Simulation summary

compound & system & functional & remark & result \\
\hline
a-InGaZnO₄ (cooling rate 3 K/ps) & Ga atom (bonded to 4 O; 2.94 Å from the defect) at an O vacancy holding one H (charge +1; as H on metal; the missing O was bonded to 1 Ga and 2 Zn; nearest metals Ga at 1.5 Å, Zn at 2.0 Å, Zn at 2.6 Å, Ga at 2.9 Å and Ga at 2.9 Å) & LAK on r2SCAN geometries & such values missed their lab check; a learned potential made the glass; includes a lasting rearrangement of the glass & ⁷¹Ga C_Q 19.9 MHz \\
low-cristobalite SiO₂(101) with 4.9 single silanol groups per square nanometre & reaction O-Zr(C5H5)(NMe2)2* + O3 → O-Zr(C5H5)(NMe2)(NMeCH2-OOOH)* (oxidant's insertion; following O-H* + ZrCp(NMe2)3 → O-Zr(C5H5)(NMe2)2* + HNMe2; the grafted Zr is bonded to one O of the surface), periodic surface cell, 1.63 nm² & transition-state theory on HSE06-D3(BJ)//r2SCAN+rVV10 & not checked against measurements; a lower path may exist; one determinant describes ozone poorly & log10(rate/s⁻¹) per free site from the gas at 1 Torr, 100 °C 3.4; log10(rate/s⁻¹) per free site from the gas at 1 Torr, 200 °C 2.9; log10(rate/s⁻¹) per free site from the gas at 1 Torr, 300 °C 2.6; log10(rate/s⁻¹) per free site from the gas at 1 Torr, 400 °C 2.4 \\